First-principles data

Formula	Symmetry	Case	Theory	Result
γ-MoC	-	+2% biaxial strain parallel to (10-10)	MS2	mean atomic volume 11 Å³/atom
CsZn4BiAs2	P4/mmm	-1% axial strain in the [001] direction	r2SCAN	strain averaged over the two transverse directions 0.188 %